DFT results

Formula, Space group, System, Method, Remark, Result
"initially bare CoSi2(111), ending in a Si-Co-Si trilayer, after adsorbing 0.9 I per nm²", -, "removal of one surface atom as Co(g), 1.10 nm² cell", r2SCAN+rVV10, not checked against measurements; an upper bound, "lowest-energy removal cost among the sites examined, any ligands taken off the surface 6.07 eV"
"hydroxylated monoclinic HfO2(-111) surface (2.3 terminal OH/nm², 2.3 bridging OH/nm²)", -, "N atom (in C8H21HfN2O; bonded to 2 C and Hf, and to Hf of the surface) of the adsorbed product of the step O-Hf(NEt2)3* + H2O → O-Hf(NEt2)2(OH)* + HNEt2 (earlier: Hf(NEt2)4 binds at O-H and loses NEt2 as HNEt2), coverage 0.76 per nm²", PBEsol ΔSCF on r2SCAN+rVV10 geometries, not checked against measurements; the product may have lower forms, "ΔBE N 1s vs. TDEAH(g), N bonded to 2 C and Hf 0.42 eV"
"slab model of the tetragonal Hf0.5Zr0.5O2 (101) surface (P42/nmc, free-standing, 6 cation layers)", -, "indexed on a 3.6 × 3.6 × 5.2 Å cell, Hf and Zr in alternate planes, bare, doped with 2 Sm for Hf and 1 O vacancy per 45 Å² cell, dopants in the second cation layer", r2SCAN+rVV10, not checked against measurements, "E_sol(Sm), bixbyite Sm2O3 consumed, monoclinic HfO2 released -0.705 eV per Sm; change in E_vac(dopant side) − E_vac(far side) due to doping -1.24 eV"
RhCl3* → RhCl2* + Cl* on the Si-terminated MnP-type RhSi(011) surface (b < a < c setting) with 12.6 Si nm⁻² preadsorbed, -, 1.58 nm² cell, harmonic transition-state theory on optB88-vdW//rev-vdW-DF2, "the same calculation in rev-vdW-DF2 missed its lab check on clean surfaces' barriers; the surface itself rearranges; the layer rearranges into a higher form than its reference, and a lower one may exist; it may split as it lands; the search may have missed a lower arrangement of the layer; only an estimate, as no saddle converged; may be too fast, as any rise to the separated fragments isn't counted", log10 of the forward rate constant in s⁻¹ at 200 °C 7.6; log10 of the forward rate constant in s⁻¹ at 300 °C 8.4; log10 of the forward rate constant in s⁻¹ at 400 °C 8.9
W-N bond-breaking reaction in wet etching of an oxidized tungsten nitride surface (modeled as the cluster WO2(OH)-NHWO2OH) by aqueous HF, -, "3 further explicit waters, etchant at 1 mol/L, a path on which the metal first binds the new group", LC-ωPBE-D3(BJ)/SMD//B3LYP-D4, "this method missed its lab check; the metal has fewer neighbors than in many solids, so may react far more easily than its film; the metal may hold too few waters; ωB97M-V's barriers on metals are below measured ones; forms with a further bridge, which can be much lower, were left out", Gibbs free energy of activation ΔG‡ at 25 °C for the greatest climb from the reactants or any previously reached minimum 11.1 kJ/mol; log10 of the Eyring rate constant per bond (s⁻¹) at 25 °C and 1 M etchant 10.8
Ge_Ta substitutional defect in amorphous TaC, -, mean over sites, RPBE on r2SCAN geometries, not checked against measurements; a learned potential made the glass; sites were chosen for an easy hop of the host's atom, barrier to jump into a neighbouring Ta vacancy 0.34 eV
reaction AlH2(hfac)* → AlH(hfac)* + H* on Cu(111), -, hfac: hexafluoroacetylacetonate, rev-vdW-DF2, the saddle is mainly another motion than the bond's breaking, Al-H separation at the saddle point for the dissociating bond 2.05 Å; TS imaginary mode frequency with a frozen slab (absolute value) 199 cm^-1; net Bader charge of the adsorbate at the transition state 0.13 e; ZPE(TS) − ZPE(reactant state) -0.02 eV
dissociation of adsorbed H2O into adsorbed OH and H on Mo(110) at an EtCp precoverage of 2.3 nm⁻², -, 1.75 nm² cell, RPBE//rev-vdW-DF2, "the reactant is unbound in this method, so this means little", energy barrier for the surface reaction from the adsorbed initial state 0.35 eV
gaseous BiBr3, -, "from the crystal with space group C2/m, 2 formula units per primitive cell", rev-vdW-DF2, -, magnitude of the molecular dipole 3.18 D; harmonic frequency of the softest vibrational mode 60 cm^-1
gas-phase dissociative ionization e⁻ + Zr(NMe2)3(SMe) → Zr(NMe2)2(SMe) + NMe2⁺ (rearranged) + 2 e⁻, -, -, ωB97M-V//ωB97X-D3(BJ), not checked against measurements, "E_th (thermochemical, 0 K) 9.61 eV"
the gas-phase ligand exchange SiH2I2 + Si(CH3)3(N(CH3)2) → SiH2IN(CH3)2 + SiI(CH3)3, -, -, transition-state theory with Eckart tunneling on PW6B95-D3(BJ)//ωB97X-D3(BJ), not checked against measurements, base-10 logarithm of the limiting high-pressure rate constant k_∞ in cm³ molecule⁻¹ s⁻¹ at 100 °C -29.3; base-10 logarithm of the limiting high-pressure rate constant k_∞ in cm³ molecule⁻¹ s⁻¹ at 200 °C -26.7; base-10 logarithm of the limiting high-pressure rate constant k_∞ in cm³ molecule⁻¹ s⁻¹ at 300 °C -25.0; base-10 logarithm of the limiting high-pressure rate constant k_∞ in cm³ molecule⁻¹ s⁻¹ at 400 °C -23.8
N_O + H near the interface of amorphous Al2O3 on amorphous InGa3Zn2O8, -, 0.2 Å into the amorphous InGa3Zn2O8 from interface 1, DFT-HSE06, one site in one model; the passivant doesn't stay bonded at the defect; its depth differs with its charge, total spin magnetization in charge state +6 0.00 μB
tetragonal Ru2Al3, I4/mmm, "manganese replacing ruthenium, rich limits set by the pure elements or spontaneous vacancies, ignoring other compounds", optB86b-vdW on r2SCAN geometries, not checked against measurements, dissolution energy of Mn from bulk Mn (Ru-rich) 1.13 eV; dissolution energy of Mn from bulk Mn (Al-rich) -0.54 eV
V_As near the Al2O3/As-terminated In0.5Ga0.5As(001) interface, -, "1.1 Å into the In0.5Ga0.5As from interface 1, the upper As-terminated (001) face of In0.5Ga0.5As against Al2O3", TASK, one site in one model; a metastable level in HSE06; the same calculation in HSE06 missed its lab check, thermodynamic charge transition level ε(+3/+2) referenced to the In0.5Ga0.5As valence band maximum 0.24 eV
Si-N cleavage by aqueous HF/HCl in a Si(CH2SiH3)(OH)2-NHSiH3 cluster representing SiCN, -, "3 further explicit waters, etchant at 1 mol/L, its parts already together, associative path", r2SCAN-D4/SMD//B3LYP-D4, this method missed its lab check; the change with temperature is unreliable; ωB97M-V's Si-N barriers are far below those from measured etch rates, log10 of the pseudo-first-order Eyring rate constant per bond in s⁻¹ at 80 °C and 1 mol/L preassociated etchant 7.5
the aqueous cleavage of the Si-Si bond of Si(OH)3-Si(OH)3 (a cluster model of silicon) by F⁻, -, "3 further explicit waters, etchant at 1 mol/L, associative path", r2SCAN-D4/SMD//B3LYP-D4, this method missed its lab check, Gibbs free energy of activation ΔG‡ at 25 °C for the greatest climb from the reactants or any previously reached minimum 77.0 kJ/mol; log10 of the Eyring rate constant per bond (s⁻¹) at 25 °C and 1 M etchant -0.7